Simulation summary

Q: What does LAK on r²SCAN geometries give for an O vacancy holding one H (charge 0; as H on metal; the missing O was bonded to 1 In, 1 Ga and 1 Zn; nearest metals Zn at 1.7 Å, In at 2.0 Å, Ga at 2.4 Å, Ga at 3.4 Å and Ga at 3.6 Å) in non-crystalline InGaZnO4 formed by cooling at 3 kelvin per picosecond (remark: not checked against measurements; a learned potential made the glass; this form is never the stable one in HSE06)?
A: The standard deviation of the whole ESR pattern from In, Ga and H hyperfine splittings is 232.9 mT, the standard deviation of the whole ESR pattern from In, Ga and H hyperfine splittings (without the nucleus that adds most) is 30.0 mT and the participation ratio of the spin (as a share of a cell of about 170 atoms) is 0.052.

Q: What does DFT (r2SCAN) give for the Σ3 (111)[1-10] symmetric tilt grain boundary in bcc W (loaded normal to the GB at 0 K, lateral dimensions fixed, 30-site bicrystal, minimum width 4.5 Å, GB spacing 14 Å, 450 eV cutoff, strain relative to the clean bicrystal length, tension positive)?
A: The normal stress (at 18% strain) is 42.6 GPa, the normal stress (at 21% strain) is 45.3 GPa, the normal stress (at 22.5% strain) is 46.2 GPa and the normal stress (at 23.25% strain) is 46.6 GPa.

Q: What does rev-vdW-DF2 give for the reaction Al(N(CH3)3)* → Al* + N(CH3)3* on Cu(111) (remark: this method puts whole depositions too far uphill)?
A: The reaction energy (each species adsorbed separately) is 0.40 eV.

Q: What does optB88-vdW//r²SCAN+rVV10 give for RuO4 adsorbed on a full inhibitor layer of butanoic acid (bound by nPrCOOH + NH2* → C4H7O2* + NH3; 4.3 per nm²), less one molecule per cell, on non-crystalline Si3N4 with 4.3 surface NH2 and 4.3 surface NH per square nanometer (surface cell area 1.16 nm²) (remark: not checked against measurements; one patch of a glass that a learned potential made; the slab has a lower form)?
A: The molecular adsorption energy (negative if bound) is -0.55 eV.

Q: What does DFT (r2SCAN) give for B migration by the interstitial mechanism in Nb [Im-3m] (path: the lowest for long-range travel) (remark: an unconfirmed saddle)?
A: The migration barrier is 0.88 eV.

Q: What does LAK on r²SCAN geometries give for C-substituted InAs (F-43m, As-site dopant fraction 6.25%, dopant concentration 1.1×10²¹ cm⁻³) (neutral dopant repeated periodically, cell clamped at the dopant-free r2SCAN+rVV10 lattice, SO coupling ignored) (remark: not checked against measurements)?
A: The Fermi level below the valence band edge (undoped host with as many holes in jellium) is 0.271 eV.

Task: estimate the PBE0-D3(BJ)//ωB97X-D3(BJ) result for the gas-phase dissociative ionization e⁻ + ZrHF3 → ZrHF2 + F⁺ + 2 e⁻ (remark: not checked against measurements).
Answer: thermochemical threshold energy at 0 K 24.13 eV

Task: estimate the PBEsol+SOC + Landauer transport result for the Σ31 (7-32)[11-2] symmetric tilt grain boundary in fcc Ir (remark: the same calculation in r2SCAN missed its lab check).
Answer: specific resistance 0.539 fΩ m², mean electron reflection probability 51.1 % and Landauer conductance per area 0.9477 ×10¹⁵ S/m²

Q: What does r²SCAN on r²SCAN+rVV10 geometries give for a free-standing (101) film of 8 cation layers cut from non-polar orthorhombic (Pbcn) ZrO2 (indexed on a 5.0 × 5.6 × 5.2 Å cell, with 2 H2O taken up on each face per 41 Å² cell) (remark: not checked against measurements)?
A: The energy of the crystal that it was cut from relative to the bulk monoclinic (P21/c) phase is 125.9 meV per cation.

Q: What does LAK on r²SCAN geometries give for an In atom (bonded to 5 O at 2.05 to 2.19 Å) (the lower in coupling of 2 such) in amorphous In-Ga oxide (In:Ga = 1:1) (defect-free, quenched sample 3) (remark: such values missed their lab check, which had only other elements; a learned potential made the glass)?
A: The quadrupole coupling C_Q of ¹¹⁵In is -200 MHz.

Q: What does DFT (r2SCAN) give for the S–Ga complex (S_O–Ga_Si) in low quartz (SiO2) (in the q = -1 charge state)?
A: The Bader charge of O (one atom 3.2 Å from the defect's centre) is -1.63 e, the Bader charge of Si (one atom 3.4 Å from the defect's centre) is 3.24 e, the Bader charge of O (one atom 3.5 Å from the defect's centre) is -1.63 e, the Bader charge of O (one atom 3.7 Å from the defect's centre) is -1.64 e, the Bader charge of Si (one atom 3.7 Å from the defect's centre) is 3.24 e and the Bader charge of O (mean over 2 atoms 3.8 Å from the defect's centre) is -1.64 e.

Q: What does r²SCAN+rVV10 give for the reaction O-H* + Hf(NO3)4 → O-Hf(NO3)3* + HNO3 on Cu2O(100) with a bridging OH density of 5.6 nm⁻², as a model of the native oxide on Cu (surface cell area 1.43 nm²)?
A: The zero-point correction to the transition-state energy (relative to the separated reactants) is -0.04 eV.